Computed values

a single W adatom on α-cristobalite SiO2(101) with 4.9 Cl per nm² (unreacted with the surface) was studied in rev-vdW-DF2 (remark: the same calculation in r2SCAN+rVV10 missed its lab check; rests on an intact structure that is metastable against reacting with the surface), where its binding energy relative to the free atom (positive = bound) equals 0.31 eV.